Simulation summary

| Formula | Symmetry | System | Functional | Result | measured |
|---|---|---|---|---|---|
| GaAlN2 | P3m1 | +1.2% biaxial strain in the (0001) plane | optB88-vdW | hole eff. mass (directional harmonic avg.) 1.433 m₀; strain energy 4.376 meV/atom; average in-plane stress (tensile positive) 4.912 GPa | - |
| rock salt lead selenide | - | (001) in-plane biaxial strain of +1.5% | PBE | hole eff. mass (directional harmonic avg.) 0.125 m₀; strain energy 5.015 meV/atom; average in-plane stress (tensile positive) 1.706 GPa | unstrained PbSe (halite, Fm-3m): hole mass 0.34 m_e |
| Ga2AlP3 | No. 156 | - | r2SCAN | hole eff. mass (directional harmonic avg.) 0.262 m₀ | - |
| rhombohedral sodium azide | - | - | LDA | hole eff. mass (directional harmonic avg.) 1.971 m₀; elastic constant C11 40.19 GPa; elastic constant C12 20.06 GPa; elastic constant C13 30.89 GPa; elastic constant C33 123.8 GPa | - |